First-principles data

| crystal | symmetry | functional | total (electronic + ionic) dielectric constant |
|---|---|---|---|
| scheelite-type rubidium pertechnetate | I41/a | DFT (PBEsol) | 5.5 |